r2SCAN+rVV10 gives C6H12CuN2O8 (Fdd2) a per-atom electron population of the occupied N(2p) states of 4.3, a normalized first moment of the occupied N 2p projected density of states about the VBM of -7.80 eV, a per-atom electron population of the occupied H(1s) states of 0.5, a normalized first moment of the occupied H 1s projected density of states about the VBM of -7.28 eV, a per-atom electron population of the occupied Cu(3d) states of 9.2 and a normalized first moment of the occupied Cu 3d projected density of states about the VBM of -1.91 eV.

r2SCAN+rVV10 predicts that Cs2MnSnSe4 (Fddd) has a per-atom electron population of the occupied Sn(5p) states of 2.2, a per-atom electron population of the occupied Se(4p) states of 4.8 and a normalized first moment of the occupied Se 4p projected density of states about the VBM of -1.83 eV.

r2SCAN+rVV10 gives GaSr3P3 (Pnma) a per-atom electron population of the occupied Ga(4s) states of 1.1, a normalized first moment of the occupied Ga 4s projected density of states about the VBM of -7.08 eV, a per-atom electron population of the occupied Ga(4p) states of 2.0, a per-atom electron population of the occupied P(3p) states of 4.5 and a normalized first moment of the occupied P 3p projected density of states about the VBM of -1.61 eV.

DFT-r2SCAN gives MnZn8 (I4/mmm) a per-atom electron population of the occupied Mn(3d) states of 5.9, a normalized first moment of the occupied Mn 3d projected density of states about EF of -2.97 eV, a per-atom electron population of the occupied Zn(3d) states of 10 and a normalized first moment of the occupied Zn 3d projected density of states about EF of -7.94 eV.